First-principles data

r2SCAN with semicore states run on a-InGaZnO4 at a low density of 4.75 g/cm³, O atom (bonded to 2 In and 1 Zn at 1.90 to 2.10 Å), quenched structure 6, no defects (remark: such values missed their lab check; a learned potential made the glass) finished: ¹⁷O quadrupole coupling C_Q (eQV_zz/h) = 4.97 MHz